Simulation summary

a short-circuited NiSi$_{2}$(110)/wurtzite AlN(0001)/NiSi$_{2}$(110) capacitor (8 cation planes thick, fluorite-type NiSi2 strained to fit the film, abrupt single-domain model) was studied in PBEsol on r2SCAN+rVV10 geometries (remark: the same calculation in HSE06 missed its lab check; an electrode reconstructed), where its electron injection barrier at the electrode from which the polarization points away equals 1.46 eV, its n-type SBH (polarization into the interface) equals 2.05 eV, its hole barrier Φ$_{h}$ at the interface with negative bound polarization charge equals 2.77 eV and its Schottky barrier for holes Φ$_{Bp}$ (P toward the contact) equals 2.18 eV.

tetragonal (P4mm) PbTiO$_{3}$(001) sandwiched between short-circuited Pt(001) electrodes (17 cation planes thick, ending in TiO2, fcc Pt strained to fit the film, abrupt single-domain model, with Sn in place of all the outermost cations at its top interface, polarized away from the top interface) was studied in PBEsol with a finer k-mesh on r2SCAN+rVV10 geometries (remark: the same calculation in HSE06 missed its lab check), where its electron injection barrier at the electrode from which the polarization points away equals 0.66 eV, its n-type SBH (polarization into the interface) equals 0.34 eV, its hole barrier Φ$_{h}$ at the interface with negative bound polarization charge equals 1.04 eV and its Schottky barrier for holes Φ$_{Bp}$ (P toward the contact) equals 1.36 eV.

Within RPBE on r2SCAN+rVV10 geometries, tetragonal (P4mm) BaTiO$_{3}$(001) sandwiched between RuO$_{2}$-terminated SrRuO$_{3}$(001) electrodes under short-circuit conditions (17 cation planes thick, ending in BaO, cubic perovskite SrRuO3 strained to fit the film, abrupt single-domain model, with Sr in place of all the outermost cations at its top interface, polarized toward the top interface) (remark: the same calculation in HSE06 missed its lab check; sensitive to spin; a band edge may be pinned at the Fermi level) is found to have an electron injection barrier at the electrode from which the polarization points away of 0.86 eV, an n-type SBH (polarization into the interface) of 0.17 eV, a hole barrier Φ$_{h}$ at the interface with negative bound polarization charge of 1.03 eV and a Schottky barrier for holes Φ$_{Bp}$ (P toward the contact) of 1.71 eV.

Within HSE06 band edges on the r2SCAN+rVV10 line-up, ferroelectric orthorhombic (Pca2_1) Hf$_{0.5}$Zr$_{0.5}$O$_{2}$(001) sandwiched between VN(110) electrodes under short-circuit conditions (8 cation planes thick, ordered alloy, rock-salt VN strained to fit the film, single domain, polarization counted from cubic fluorite) (remark: this method missed its lab check; the electrode is strained by up to 6.4%; an electrode reconstructed; an interface reacted) is found to have an electron injection barrier at the electrode from which the polarization points away of 2.34 eV, an n-type SBH (polarization into the interface) of 2.01 eV, a hole barrier Φ$_{h}$ at the interface with negative bound polarization charge of 3.44 eV and a Schottky barrier for holes Φ$_{Bp}$ (P toward the contact) of 3.77 eV.

Within LDA on r2SCAN+rVV10 geometries, tetragonal (P4mm) KNbO$_{3}$(001) sandwiched between short-circuited Au(001) electrodes (17 cation planes thick, ending in NbO2, fcc Au strained to fit the film, abrupt single-domain model) (remark: the same calculation in HSE06 missed its lab check; sensitive to the k-mesh; carriers spilled into the film in r2SCAN+rVV10, so barriers and fields reflect a pinned band edge, not the interface) is found to have an electron injection barrier at the electrode from which the polarization points away of -0.33 eV, an n-type SBH (polarization into the interface) of -0.37 eV, a hole barrier Φ$_{h}$ at the interface with negative bound polarization charge of 1.84 eV and a Schottky barrier for holes Φ$_{Bp}$ (P toward the contact) of 1.88 eV.

a (001)-oriented ferroelectric BaTiO$_{3}$ film (P4mm) sandwiched between short-circuited ruthenium-terminated RuAl(001) electrodes (16 cation planes thick, ending in TiO2 below and BaO above, CsCl-type RuAl strained to fit the film, abrupt single-domain model, polarized toward the top interface) was studied in TASK on r2SCAN+rVV10 geometries (remark: the same calculation in HSE06 missed its lab check; the electrode is strained by up to 5.9%; carriers spilled into the film in r2SCAN+rVV10, so barriers and fields reflect a pinned band edge, not the interface), where its electron injection barrier at the electrode from which the polarization points away equals 0.74 eV, its n-type SBH (polarization into the interface) equals -0.13 eV, its hole barrier Φ$_{h}$ at the interface with negative bound polarization charge equals 1.87 eV and its Schottky barrier for holes Φ$_{Bp}$ (P toward the contact) equals 2.74 eV.

a shorted capacitor of polar (Pca21) ZrO2 (001) between RuAl(110) electrodes (8 cation planes thick, CsCl-type RuAl strained to fit the film, abrupt single-domain model, polarization counted from cubic fluorite) was studied in spin-polarized r2SCAN+rVV10 on geometries relaxed without spin (remark: the same calculation in HSE06 missed its lab check), where its electron injection barrier at the electrode from which the polarization points away equals 1.59 eV, its n-type SBH (polarization into the interface) equals 1.78 eV, its hole barrier Φ$_{h}$ at the interface with negative bound polarization charge equals 2.82 eV and its Schottky barrier for holes Φ$_{Bp}$ (P toward the contact) equals 2.63 eV.

the Al(111)/w-AlN(0001)/Al(111) capacitor in short circuit (6 cation planes thick, fcc Al strained to fit the film, abrupt single-domain model) was studied in RPBE on r2SCAN+rVV10 geometries (remark: the same calculation in HSE06 missed its lab check; the film is so thin that its interfaces distort its middle; an electrode reconstructed), where its electron injection barrier at the electrode from which the polarization points away equals 1.92 eV, its n-type SBH (polarization into the interface) equals 2.01 eV, its hole barrier Φ$_{h}$ at the interface with negative bound polarization charge equals 2.42 eV and its Schottky barrier for holes Φ$_{Bp}$ (P toward the contact) equals 2.33 eV.

Within HSE06 band edges on the r2SCAN+rVV10 line-up, a shorted capacitor of tetragonal (P4mm) PbZr0.5Ti0.5O3 (001) between MoO2-ended SrMoO3(001) electrodes (17 cation planes thick, ending in PbO, ordered alloy, cubic perovskite SrMoO3 strained to fit the film, abrupt single-domain model) (remark: this method missed its lab check; sensitive to spin; carriers spilled into the film in r2SCAN+rVV10, so barriers and fields reflect a pinned band edge, not the interface) is found to have an electron injection barrier at the electrode from which the polarization points away of 1.08 eV, an n-type SBH (polarization into the interface) of -0.15 eV, a hole barrier Φ$_{h}$ at the interface with negative bound polarization charge of 2.46 eV and a Schottky barrier for holes Φ$_{Bp}$ (P toward the contact) of 3.70 eV.

a shorted capacitor of polar (Pca21) Hf0.5Zr0.5O2 (111) between Ru(0001) electrodes (6 cation planes thick, ordered alloy, hcp Ru strained to fit the film, abrupt single-domain model, polarization counted from cubic fluorite, with 1/2 N added for each outermost cation at its top interface, polarized toward the top interface) was studied in TASK on r2SCAN+rVV10 geometries (remark: the same calculation in HSE06 missed its lab check), where its electron injection barrier at the electrode from which the polarization points away equals 2.24 eV, its n-type SBH (polarization into the interface) equals 2.56 eV, its hole barrier Φ$_{h}$ at the interface with negative bound polarization charge equals 3.09 eV and its Schottky barrier for holes Φ$_{Bp}$ (P toward the contact) equals 2.77 eV.

Within spin-polarized r2SCAN+rVV10 on geometries relaxed without spin, tetragonal (P4mm) PbTiO$_{3}$(001) sandwiched between SrO-terminated SrIrO$_{3}$(001) electrodes under short-circuit conditions (17 cation planes thick, ending in TiO2, cubic perovskite SrIrO3 strained to fit the film, abrupt single-domain model) (remark: the same calculation in HSE06 missed its lab check; carriers spilled into the film in r2SCAN+rVV10, so barriers and fields reflect a pinned band edge, not the interface) is found to have an electron injection barrier at the electrode from which the polarization points away of 1.44 eV, an n-type SBH (polarization into the interface) of -0.10 eV, a hole barrier Φ$_{h}$ at the interface with negative bound polarization charge of 0.51 eV and a Schottky barrier for holes Φ$_{Bp}$ (P toward the contact) of 2.05 eV.

the Pt(111)/w-Al$_{0.67}$Sc$_{0.33}$N(0001)/Pt(111) capacitor in short circuit (8 cation planes thick, ordered alloy with zigzag chains of the rarer cation, at -2% biaxial strain, fcc Pt strained to fit the film, abrupt single-domain model) was studied in HSE06 band edges on the r2SCAN+rVV10 line-up (remark: this method missed its lab check), where its electron injection barrier at the electrode from which the polarization points away equals 2.41 eV, its n-type SBH (polarization into the interface) equals 2.82 eV, its hole barrier Φ$_{h}$ at the interface with negative bound polarization charge equals 2.14 eV and its Schottky barrier for holes Φ$_{Bp}$ (P toward the contact) equals 1.73 eV.

a shorted capacitor of wurtzite AlN (0001) between Zr-ended ZrB2(0001) electrodes (8 cation planes thick, AlB2-type ZrB2 strained to fit the film, abrupt single-domain model) was studied in LDA on r2SCAN+rVV10 geometries (remark: the same calculation in HSE06 missed its lab check), where its electron injection barrier at the electrode from which the polarization points away equals 0.44 eV, its n-type SBH (polarization into the interface) equals 2.49 eV, its hole barrier Φ$_{h}$ at the interface with negative bound polarization charge equals 3.93 eV and its Schottky barrier for holes Φ$_{Bp}$ (P toward the contact) equals 1.89 eV.

Within TASK on r2SCAN+rVV10 geometries, a short-circuited Mo(110)/Hf$_{0.5}$Zr$_{0.5}$O$_{2}$(001)/Mo(110) capacitor with a polar Pca2_1 film (8 cation planes thick, ordered alloy, bcc Mo strained to fit the film, abrupt single-domain model, polarization counted from cubic fluorite, with Ta in place of all the outermost cations and 1/2 O added for each outermost cation at its top interface, polarized toward the top interface) (remark: the same calculation in HSE06 missed its lab check) is found to have an electron injection barrier at the electrode from which the polarization points away of 1.95 eV, an n-type SBH (polarization into the interface) of 1.56 eV, a hole barrier Φ$_{h}$ at the interface with negative bound polarization charge of 3.39 eV and a Schottky barrier for holes Φ$_{Bp}$ (P toward the contact) of 3.78 eV.

a shorted capacitor of tetragonal (P4mm) BaTiO3 (001) between TiN(001) electrodes (17 cation planes thick, ending in BaO, rock-salt TiN strained to fit the film, abrupt single-domain model) was studied in spin-polarized r2SCAN+rVV10 on geometries relaxed without spin (remark: the same calculation in HSE06 missed its lab check; the electrode is strained by up to 6.1%; carriers spilled into the film in r2SCAN+rVV10, so barriers and fields reflect a pinned band edge, not the interface), where its electron injection barrier at the electrode from which the polarization points away equals -0.46 eV, its n-type SBH (polarization into the interface) equals 0.00 eV, its hole barrier Φ$_{h}$ at the interface with negative bound polarization charge equals 2.69 eV and its Schottky barrier for holes Φ$_{Bp}$ (P toward the contact) equals 2.23 eV.

a shorted capacitor of tetragonal (P4mm) PbTiO3 (001) between SrO-ended SrRuO3(001) electrodes (13 cation planes thick, ending in TiO2, cubic perovskite SrRuO3 strained to fit the film, abrupt single-domain model, polarity named as it started) was studied in r2SCAN+rVV10 (remark: the same calculation in HSE06 missed its lab check; the film lost most of its polarization as it relaxed; sensitive to spin), where its electron injection barrier at the electrode from which the polarization points away equals 1.04 eV, its n-type SBH (polarization into the interface) equals 0.50 eV, its hole barrier Φ$_{h}$ at the interface with negative bound polarization charge equals 0.82 eV and its Schottky barrier for holes Φ$_{Bp}$ (P toward the contact) equals 1.36 eV.

a short-circuited Rh(110)/Hf$_{0.5}$Zr$_{0.5}$O$_{2}$(001)/Rh(110) capacitor with a polar Pca2_1 film (8 cation planes thick, ordered alloy, fcc Rh strained to fit the film, abrupt single-domain model, polarization counted from cubic fluorite) was studied in LDA on r2SCAN+rVV10 geometries (remark: the same calculation in HSE06 missed its lab check), where its electron injection barrier at the electrode from which the polarization points away equals 2.04 eV, its n-type SBH (polarization into the interface) equals 2.13 eV, its hole barrier Φ$_{h}$ at the interface with negative bound polarization charge equals 1.95 eV and its Schottky barrier for holes Φ$_{Bp}$ (P toward the contact) equals 1.85 eV.

a ferroelectric Pca2_1 ZrO$_{2}$(001) film sandwiched between Ta-terminated TaC(111) electrodes under short-circuit conditions (8 cation planes thick, rock-salt TaC strained to fit the film, abrupt single-domain model, polarization counted from cubic fluorite) was studied in HSE06 band edges on the r2SCAN+rVV10 line-up (remark: this method missed its lab check), where its electron injection barrier at the electrode from which the polarization points away equals 1.35 eV, its n-type SBH (polarization into the interface) equals 1.92 eV, its hole barrier Φ$_{h}$ at the interface with negative bound polarization charge equals 4.22 eV and its Schottky barrier for holes Φ$_{Bp}$ (P toward the contact) equals 3.64 eV.

Within RPBE on r2SCAN+rVV10 geometries, a short-circuited Pt(111)/HfO$_{2}$(001)/Pt(111) capacitor with a polar Pca2_1 film (8 cation planes thick, fcc Pt strained to fit the film, abrupt single-domain model, polarization counted from cubic fluorite) (remark: the same calculation in HSE06 missed its lab check; the electrode is strained by up to 6.2%; an electrode reconstructed) is found to have an electron injection barrier at the electrode from which the polarization points away of 2.86 eV, an n-type SBH (polarization into the interface) of 3.11 eV, a hole barrier Φ$_{h}$ at the interface with negative bound polarization charge of 1.72 eV and a Schottky barrier for holes Φ$_{Bp}$ (P toward the contact) of 1.48 eV.

tetragonal (P4mm) KNbO$_{3}$(001) sandwiched between short-circuited V(001) electrodes (17 cation planes thick, ending in NbO2, bcc V strained to fit the film, abrupt single-domain model) was studied in LDA on r2SCAN+rVV10 geometries (remark: the same calculation in HSE06 missed its lab check; the electrode is strained by up to 5.8%; sensitive to spin; carriers spilled into the film in r2SCAN+rVV10, so barriers and fields reflect a pinned band edge, not the interface), where its electron injection barrier at the electrode from which the polarization points away equals 0.33 eV, its n-type SBH (polarization into the interface) equals -0.35 eV, its hole barrier Φ$_{h}$ at the interface with negative bound polarization charge equals 1.19 eV and its Schottky barrier for holes Φ$_{Bp}$ (P toward the contact) equals 1.87 eV.

Within TASK on r2SCAN+rVV10 geometries, a shorted capacitor of polar (Pca21) Hf0.5Zr0.5O2 (001) between W(110) electrodes (6 cation planes thick, ordered alloy, bcc W strained to fit the film, abrupt single-domain model, polarization counted from cubic fluorite) (remark: the same calculation in HSE06 missed its lab check; the film is so thin that its interfaces distort its middle) is found to have an electron injection barrier at the electrode from which the polarization points away of 1.91 eV, an n-type SBH (polarization into the interface) of 2.20 eV, a hole barrier Φ$_{h}$ at the interface with negative bound polarization charge of 3.47 eV and a Schottky barrier for holes Φ$_{Bp}$ (P toward the contact) of 3.18 eV.

Within r2SCAN+rVV10, a shorted capacitor of wurtzite GaN (0001) between MoSi2(110) electrodes (8 cation planes thick, tetragonal MoSi2 strained to fit the film, single domain) (remark: the same calculation in HSE06 missed its lab check; the electrode is strained by up to 5.8%; an electrode reconstructed; an interface reacted; in GaN, electron barriers came out too high and hole barriers too low) is found to have an electron injection barrier at the electrode from which the polarization points away of 0.73 eV, an n-type SBH (polarization into the interface) of 1.38 eV, a hole barrier Φ$_{h}$ at the interface with negative bound polarization charge of 1.58 eV and a Schottky barrier for holes Φ$_{Bp}$ (P toward the contact) of 0.92 eV.

Within PBEsol with a finer k-mesh on r2SCAN+rVV10 geometries, a shorted capacitor of polar (Pca21) HfO2 (111) between Al(111) electrodes (6 cation planes thick, fcc Al strained to fit the film, abrupt single-domain model, polarization counted from cubic fluorite) (remark: the same calculation in HSE06 missed its lab check) is found to have an electron injection barrier at the electrode from which the polarization points away of 1.06 eV, an n-type SBH (polarization into the interface) of 1.22 eV, a hole barrier Φ$_{h}$ at the interface with negative bound polarization charge of 3.31 eV and a Schottky barrier for holes Φ$_{Bp}$ (P toward the contact) of 3.16 eV.

a ferroelectric Pca2_1 Hf$_{0.5}$Zr$_{0.5}$O$_{2}$(001) film sandwiched between Ti-terminated TiN(111) electrodes under short-circuit conditions (8 cation planes thick, ordered alloy, rock-salt TiN strained to fit the film, abrupt single-domain model, polarization counted from cubic fluorite, with Ti in place of all the outermost cations at its top interface, polarized toward the top interface) was studied in r2SCAN+rVV10 (remark: the same calculation in HSE06 missed its lab check; sensitive to spin; the film became distorted at an interface), where its electron injection barrier at the electrode from which the polarization points away equals 0.91 eV, its n-type SBH (polarization into the interface) equals 0.63 eV, its hole barrier Φ$_{h}$ at the interface with negative bound polarization charge equals 3.69 eV and its Schottky barrier for holes Φ$_{Bp}$ (P toward the contact) equals 3.98 eV.